Calculated properties

SnSi2Ge3 (space group P3m1), V_Si (q = 0) (next to 1 Ge and 3 Si), 24-atom cell; GGA-PBEsol; DOS within ~0.4 eV of E_F 0.222 states/eV per atom
Au3Cu5Sn8 (space group P2/m), In substituting for Sn (site 3 of 4), 1 in 16; GGA-PBEsol; DOS within ~0.4 eV of E_F 0.341 states/eV per atom
TaWSe2Te2 (space group P3m1), Bi substituting for Te (next to 3 Ta), 1 in 8; SCAN (remark: doubtful: the average over energy may be far from the value at the Fermi level itself, and can even change the other way); DOS within ~0.4 eV of E_F 0.328 states/eV per atom
Nb6GaGe (space group Pm-3); DFT-LDA; DOS within ~0.4 eV of E_F 1.137 states/eV per atom; ΔE_mix vs. Pm-3n Nb3Ge and Pm-3n Nb3Ga 0.167 meV/atom
Nb2Ru3Co3 (space group P-4m2), Au substituting for Ru (next to 4 Co, 4 Nb and 4 Ru), 8.33% Au; GGA-PBE; DOS within ~0.4 eV of E_F 1.023 states/eV per atom
cubic Laves phase CaPt2, Zn_Pt, 1 in 16; GGA-PBE; DOS within ~0.4 eV of E_F 0.567 states/eV per atom
Zr2Ta5C7 (space group C2/m), P_C (site 3 of 4), 1 in 21; r²SCAN; DOS within ~0.4 eV of E_F 0.277 states/eV per atom
Nb2W2CN3 (space group Pm), V_N (q = 0) (site 3 of 3), 24-atom cell; GGA-PBEsol; DOS within ~0.4 eV of E_F 0.306 states/eV per atom
Pt3TeSe5 (space group P31m); rev-vdW-DF2; DOS within ~0.4 eV of E_F 0.309 states/eV per atom
TaNbS4 (space group P2/m); rVV10; DOS within ~0.4 eV of E_F 0.526 states/eV per atom; highest Γ-point phonon frequency of the simulation cell 365.2 cm⁻¹; ΔE_mix vs. P-3m1 TaS2 and P-3m1 NbS2 -3.042 meV/atom
TaWS3Se (space group P3m1), S_Se (q = 0), 24-atom cell; r²SCAN+rVV10; DOS within ~0.4 eV of E_F 0.334 states/eV per atom
SnCSi6 (space group R3m), Sb_Sn, 1 in 4; GGA-PBEsol; DOS within ~0.4 eV of E_F 0.182 states/eV per atom